First-principles data

compound, symmetry, functional, remark, alloy formation enthalpy from the P21/m parent compounds HfTiSi₄ and HfTaSi₄ [meV per atom]
TiTaHf₂Si₈, "Pm, #6", r2SCAN, doubtful: it includes the strain energy of another functional's geometry, -4.122